First-principles data

[r2SCAN+rVV10] BaMgSnSb2 (space group Cmc2_1): mean Bader charge on barium atoms = 1.31 e, mean Bader charge on magnesium atoms = 1.53 e, mean Bader charge on tin atoms = 0.23 e, mean Bader charge on antimony atoms = -1.54 e
[DFT-r2SCAN] La2PtCu3Al4 (space group P-4m2): mean Bader charge on lanthanum atoms = 1.51 e, mean Bader charge on platinum atoms = -2.51 e, mean Bader charge on copper atoms = -1.64 e, mean Bader charge on aluminum atoms = 1.11 e